Computed values

amorphous SiO2 with 4.1 OH per nm², carrying the product of O-H* + RuCp2 → O-Ru(C5H5)* + CpH, H2 adsorbed, 1.45 nm² cell | transition-state theory on optB88-vdW//r2SCAN+rVV10 (remark: not checked against measurements; one patch of a glass that a learned potential made; the precursor's own reaction is doubtful; the slab has a lower form) | log10 of the rate constant of molecular desorption in s⁻¹ (150 °C): 12.6
Cu(111) (clean surface), tetrakis(dimethylamido)hafnium adsorbed on a full inhibitor layer of ethanol (bound by EtOH → C2H5O* + ½ H2; 4.7 per nm²), less one molecule per cell,, 1.48 nm² cell | transition-state theory on r2SCAN+rVV10 (remark: not checked against measurements; the inhibitors move aside, over an unknown barrier; with estimated vibrations) | log10 of the rate constant of molecular desorption in s⁻¹ (150 °C): 11.8
amorphous Al2O3 film surface with an areal OH density of 7.2/nm², full inhibitor layer of trimethylamine (bound by NMe3 → NMe3*), 1.11 nm² cell, 0.9 molecules per nm² | transition-state theory on ωB97M-V//r2SCAN+rVV10 (remark: r2SCAN+rVV10 missed its lab check on layers' densities and losses; another form might fill its gaps; one patch of a glass that a learned potential made; the slab has a lower form; this layer may not form) | log10 of the rate constant of molecular desorption in s⁻¹ (150 °C): 1.4 | log10 of the rate constant of molecular desorption in s⁻¹ (250 °C): 4.5 | log10 of the rate constant of molecular desorption in s⁻¹ (350 °C): 6.5 | log10 of the rate constant of molecular desorption in s⁻¹ (450 °C): 8.0
amorphous Si3N4 film surface with NH2 and NH site densities of 4.3 and 4.3 nm⁻², respectively, MoCl5 adsorbed on a full inhibitor layer of hexafluoroacetylacetone (enol) (bound by Hhfac + NH2* → C5HO2F6* + NH3; 1.7 per nm²), 1.16 nm² cell | transition-state theory on HSE06-D3(BJ)//r2SCAN+rVV10 (remark: not checked against measurements; its electronic state is in doubt; one patch of a glass that a learned potential made; the slab has a lower form; with estimated vibrations) | log10 of the rate constant of molecular desorption in s⁻¹ (250 °C): 13.0
Ru(0001) (clean surface), trichloro(cyclopentadienyl)hafnium adsorbed on a full inhibitor layer of butanethiol (bound by BuSH → C4H9S* + ½ H2; 5.7 per nm²), less one molecule per cell,, 1.57 nm² cell | transition-state theory on optB88-vdW//r2SCAN+rVV10 (remark: not checked against measurements; with estimated vibrations) | log10 of the rate constant of molecular desorption in s⁻¹ (150 °C): 10.4 | log10 of the rate constant of molecular desorption in s⁻¹ (250 °C): 11.9 | log10 of the rate constant of molecular desorption in s⁻¹ (350 °C): 12.8
hydroxylated m-ZrO2(-111) with 4.5 bridging OH/nm², HfCl4 adsorbed on a full inhibitor layer of trimethoxy(propyl)silane (bound by Si(nPr)(OMe)3 + H* → SiC5H13O2* + CH4O; 2.3 per nm²), 1.33 nm² cell | transition-state theory on r2SCAN+rVV10 (remark: not checked against measurements; with estimated vibrations) | log10 of the rate constant of molecular desorption in s⁻¹ (150 °C): 12.8
W(110) (clean surface), Mo(CO)6 adsorbed on a full inhibitor layer of benzenethiol (bound by PhSH → C6H5* + S* + ½ H2; 2.0 per nm²), 1.48 nm² cell | transition-state theory on r2SCAN+rVV10 (remark: not checked against measurements; with estimated vibrations) | log10 of the rate constant of molecular desorption in s⁻¹ (150 °C): 12.0
amorphous HfO2 with 6.7 OH per nm², tetrakis(ethylmethylamido)hafnium adsorbed on a full inhibitor layer of trimethoxy(propyl)silane (bound by Si(nPr)(OMe)3 + H* → SiC5H13O2* + CH4O; 2.5 per nm²), 1.19 nm² cell | transition-state theory on r2SCAN+rVV10 (remark: not checked against measurements; one patch of a glass that a learned potential made; with estimated vibrations) | log10 of the rate constant of molecular desorption in s⁻¹ (150 °C): 12.9